cubic Cs2NaTbBr6 (Fm-3m)
functional: r²SCAN+rVV10
electron density of states mass: 3.7 m_e
effective density of conduction states at 300 K: 1.8e+20 per cm³
distance to the next conduction band: 0.00 eV
hole mass: 1.8 m_e
hole density of states mass: 7.0 m_e
effective density of valence states at 300 K: 4.6e+20 per cm³

Sr3Si8P14 (P21/c)
functional: DFT (r2SCAN)
elastic constant (C11): 134 GPa
elastic constant (C12): 23.3 GPa
elastic constant (C13): 27.2 GPa
elastic constant (C22): 94.8 GPa
elastic constant (C23): 37.0 GPa
elastic constant (C33): 109 GPa

CuGeAsS (R3m)
functional: DFT (r2SCAN)
bulk modulus: 76 GPa

orthorhombic VMo (Imma)
functional: DFT (r2SCAN)
volume: 14.3 Å³ per atom

tetragonal Hf4AlAs (I422)
functional: DFT (r2SCAN)
absorption of a small sphere in water (400 to 700 nm): 14 μm²/μm³
absorption of a small sphere in water (700 to 1350 nm): 5.3 μm²/μm³

orthorhombic Ni2Pd6Cu (Fmmm)
functional: DFT (r2SCAN)
nearest neighbours (Ni–Pd): 2.59 Å
nearest neighbours (Pd–Cu): 2.59 Å

orthorhombic Ca3Mg4Ge4 (Immm)
functional: DFT (r2SCAN)
interband ε2 (0.5 eV): 1.2
interband ε2 (0.75 eV): 1.5
interband ε2 (1 eV): 1.7
interband ε2 (1.25 eV): 2.6
interband ε2 (1.5 eV): 6.9
interband ε2 (2 eV): 18

Y2MgIn9 (P4/mmm)
functional: DFT (r2SCAN)
nearest neighbours (In–In): 3.21 Å
nearest neighbours (Mg–In): 3.21 Å
nearest neighbours (Y–In): 3.25 Å

trigonal RbSrHoBr6 (P-31c)
functional: hybrid DFT (HSE06)
remark: 4f levels left out
calculated band gap: 5.92 eV

triclinic CuS2O6F2 (copper(II) fluorosulfate) (P-1)
functional: r²SCAN+rVV10 shifted to the HSE06 gap
refractive index at 589 nm (at 20° from c): 1.51
refractive index at 589 nm (at 55° from b): 1.59
refractive index at 589 nm (at 22° from a): 1.63

Ba3Pt8Sn (R3m), 119Sn Mössbauer spectrum
functional: DFT (r2SCAN)
isomer shift against CaSnO3 or SnO2 (Sn): 2.74 mm/s
quadrupole splitting (Sn): 0.92 mm/s
field gradient Vzz (Sn): -11.1 ×10²¹ V/m²
field gradient's asymmetry (Sn): 0.00

monoclinic K2NaSbF6 (P2_1/c)
functional: DFT (r2SCAN)
volume: 16.6 Å³ per atom